First-principles data

Q: What does r²SCAN+rVV10 on r²SCAN geometries give for an interstitial Y solute atom in hydrogenated amorphous silicon carbonitride SiCN:H (39% H) (charge +1, Fermi level at mid-gap, mean over cells' lowest sites) (remark: not checked against measurements; the glass is a bond-switching model)?
A: The solution energy (against bulk Y) is -1.10 eV and the solution energy (against a free Y atom) is -5.44 eV.